1. AlMe3 adsorbed on hydroxylated α-Al2O3(1-102), with 4.1 terminal OH and 4.1 bridging OH per nm², not dissociated, surface concentration 0.82E14 cm-2: ωB97M-V//r2SCAN+rVV10 (remark: not checked against measurements; at best metastable, as a reacted form is lower in r2SCAN+rVV10) adsorption energy relative to ½ Al2Me6 -1.39 eV
2. H_1 on Mo(110): transition-state theory on PBEsol with r2SCAN+rVV10's prefactor (remark: the same calculation in r2SCAN+rVV10 missed its lab check on barriers; only a scale, as the barrier is under 3 kT) rate constant k_hop(250 °C) per path, easiest direction 1.2e+12 s⁻¹, rate constant k_hop(400 °C) per path, easiest direction 2.1e+12 s⁻¹